Calculated properties

Formula & Space group & System & Functional & Mean distance to the closest neighbouring atom [Å] & Film thickness measured between the outermost atomic centers [Å] & Shortest interatomic contact [Å] \\
\hline
ilmenite NiTiO3 & R-3 & (0001) surface, 13.6 Å film & PBEsol & 1.885 & 11.46 & 1.791 \\
Al$_2$ZnNiZr$_2$ (010) surface & #12 & thickness t = 7.6 Å & PBEsol & 2.536 & 6.269 & 2.309 \\
AgLaO$_2$ (11$\bar{2}$0) surface & #166 & thickness t = 7.6 Å & PBEsol & 2.078 & 5.346 & 1.996 \\
AlBNP & P3m1 & (11-20) surface, 9.5 Å film & PBE & 1.722 & 8.464 & 1.415 \\